Simulation summary

With PET-OMat-S (machine-learned potential), we obtain for orthorhombic Pt2Co3Fe4 (space group No. 44) (remark: without LO-TO splitting) a top optical phonon of 260 cm⁻¹. Calculations on an atomically thin sheet of As5P (isotropic in-plane strain of +0.75%) with DFT-PBEsol (remark: without LO-TO splitting) yield a top optical phonon of 363 cm⁻¹. With SevenNet-0 (machine-learned potential), we obtain for Li3SbO4 (space group I4/mmm) (remark: without LO-TO splitting) a top optical phonon of 648 cm⁻¹. With MACE-MPA-0 (machine-learned potential), we obtain for orthorhombic Ga4Ti2Hf (space group No. 71) (remark: without LO-TO splitting) a top optical phonon of 260 cm⁻¹. Calculations on trigonal Al3PAs2 (space group No. 164) with PET-OMat-S (machine-learned potential) (remark: without LO-TO splitting) yield a top optical phonon of 300 cm⁻¹. With optB88-vdW, we obtain for tetragonal MgCaRb2Sb2 (space group No. 115) (remark: without LO-TO splitting) a top optical phonon of 222 cm⁻¹. Calculations on triclinic C7H10N2O2 (space group No. 2) (6 GPa) with r2SCAN+D3(BJ) (remark: without LO-TO splitting) yield a top optical phonon of 3285 cm⁻¹. With DFT-PBEsol, we obtain for orthorhombic SnSrS2 (space group No. 26) (remark: without LO-TO splitting) a top optical phonon of 252 cm⁻¹. With DFT-PBEsol, we obtain for Cu2STe (space group I-42d) (remark: without LO-TO splitting) a top optical phonon of 335 cm⁻¹. Calculations on RbZn4As3 (space group P4/mmm) with MACE-MPA-0 (machine-learned potential) (remark: without LO-TO splitting) yield a top optical phonon of 208 cm⁻¹. With rigid-ion Morse (force field), we obtain for orthorhombic ZrCa5BaO8 (space group No. 71) (remark: without LO-TO splitting) a top optical phonon of 718 cm⁻¹. With SevenNet-0 (machine-learned potential), we obtain for tetragonal ZnV2CrN (space group No. 123) (remark: without LO-TO splitting) a top optical phonon of 648 cm⁻¹. With r2SCAN+D3(BJ), we obtain for tetragonal CHN (space group I4mm) (at 1 GPa) (remark: without LO-TO splitting) a top optical phonon of 3196 cm⁻¹. With MACE-MPA-0 (machine-learned potential), we obtain for monoclinic Pd2SrBa3O6 (space group No. 5) (remark: without LO-TO splitting) a top optical phonon of 453 cm⁻¹. With DFT-PBEsol, we obtain for hexagonal Cd3Ru2Y (space group No. 191) (remark: without LO-TO splitting) a top optical phonon of 270 cm⁻¹. Calculations on monoclinic TiZrSr2O6 (space group No. 14) with rigid-ion Morse (force field) (remark: without LO-TO splitting) yield a top optical phonon of 912 cm⁻¹.